SOGGA11 run on Sr₂Pt₃AgSn₄ [#115], Pd atom occupying a Pt lattice site (4-fold site), 1/12 substitution finished: density of states within about 0.4 eV of the Fermi energy = 0.448 states/eV per atom
GGA-PBEsol run on La₂C₂O, (010) slab, ~9 Å thick, indexed on the ordered crystal's axes, outermost C replaced by Si finished: electron work function = 3.3 eV
PET-OMAD-S (machine-learned potential) run on Ir₄CuAlGa₂ [#38] finished: cell volume per atom = 13 Å³ per atom
rev-vdW-DF2 run on Al₂Ga₄Te₃S₃ [#8] finished: cell volume per atom = 26 Å³ per atom
r2SCAN meta-GGA run on Ti₃Mo₃Al₂ [#155], neutral Ti antisite on the Al site, simulation box of 32 atoms finished: density of states within about 0.4 eV of the Fermi energy = 1.012 states/eV per atom
HSE06 hybrid DFT run on HfTi5N5 [C2/m] finished: density of states within about 0.4 eV of the Fermi energy = 0.340 states/eV per atom, Voigt–Reuss–Hill shear modulus = 151.8 GPa, VRH-averaged elastic modulus E = 381.0 GPa, isotropic Poisson ratio (VRH) = 0.255
HSE06 hybrid DFT run on Zr₂PtGa₂(100) [#127], 6.5 Å thick layer finished: electron work function = 3.5 eV
HSE06 hybrid DFT run on AgInZrTe₃(010) [#11], 8.2 Å thick layer finished: valence band maximum below the vacuum level = 5.3 eV
GGA-PBEsol run on RuCoNi₂Al₄ [#123], neutral Al vacancy, simulation box of 32 atoms finished: density of states within about 0.4 eV of the Fermi energy = 0.408 states/eV per atom, spin polarisation in the vicinity of the Fermi level = 4.00 %, net magnetic moment of the simulation cell (spin only) = 1.726 μB, maximum site-projected spin moment = 0.439 μB
r2SCAN meta-GGA run on MnAuSe₄ [#10] (remark: doubtful: it includes the strain energy of another functional's geometry) finished: heat of formation = -0.3 eV/atom
AM05 run on Pb₃Bi₂S₆ [#2], neutral S vacancy (site 1 of 7), 44-atom host supercell, chemical potentials taken from the elemental phases (remark: doubtful: it includes the strain energy of another functional's geometry) finished: formation enthalpy = 2.1 eV
HSE06 hybrid DFT run on VCr₇(100) [#139], 4.0 Å thick layer (remark: doubtful: it includes the strain energy of another functional's geometry) finished: surface energy = 3.6 J/m²
r2SCAN+SOC run on Sr₂AuBi [#123], neutral Au vacancy, 32-atom host supercell, chemical potentials taken from the elemental phases (remark: doubtful: it includes the strain energy of another functional's geometry) finished: formation enthalpy = 0.7 eV
LDA+U run on K₂UO₄(001) [#139], 19.8 Å thick layer finished: valence band maximum below the vacuum level = 4.2 eV
r2SCAN meta-GGA run on V3Mo8 [C2/m], (100) surface, 9.4 Å film finished: surface energy = 3.3 J/m²
SevenNet-0 (machine-learned potential) run on CaY₂Te₃ [#164] finished: cell volume per atom = 31 Å³ per atom